Simulation summary

Q: What does HSE06 give for the (11-20) surface of Y4RuCu2Zn in R-3m (7.3 Å film)?
A: The theoretical bandgap is 0.00 eV.

Q: What does PBEsol give for the (100) surface of Sc3SeS2 in Immm (7.4 Å film)?
A: The E$_{surf}$ is 1.06 J m-2.

Q: What does r2SCAN+SOC give for the neutral point defect $\mathrm{In_{Rh}}$ in rhombohedral In$_{3}$RhCa$_{2}$ in R-3m (24-site supercell, all Δμ = 0 relative to the elemental phases) (remark: doubtful: the cell, or its vacuum, may be too small for this result)?
A: The defect formation enthalpy ΔH$_{f}$ is 0.50 eV.

Q: What does PBEsol give for the (100) surface of Au2Cu8Si in C2/m (6.3 Å film)?
A: The E$_{surf}$ is 1.63 J m-2.

Task: estimate the BEEF-vdW result for the point defect $\mathrm{Cr_{Ge}}$ in chalcopyrite ZnGeAs$_{2}$ (1 out of 8) (remark: doubtful: it includes the strain energy of another functional's geometry).
Answer: ΔE$_{sub}$ 0.95 eV

Q: What does HSE12s give for the hexagonal SnGaHf$_{4}$N$_{2}$ (11-20) surface in P-6m2 (film thickness 8.0 Å)?
A: The DOS near E$_{F}$ (about ±0.2 eV) is 0.309 states/eV per atom.

Q: What does rev-vdW-DF2 give for the point defect $\mathrm{Cl_{Se}}$ (next to 3 W) in orthorhombic W$_{3}$TaS$_{4}$Se$_{4}$ in Pmm2 (1 out of 8)?
A: The ΔE$_{sub}$ is 0.35 eV.

Q: What does r2SCAN give for tetragonal CuNiPd$_{6}$ in P4/mmm?
A: The unit-cell edge length a is 3.843 angstrom and the lattice constant c is 7.629 angstrom.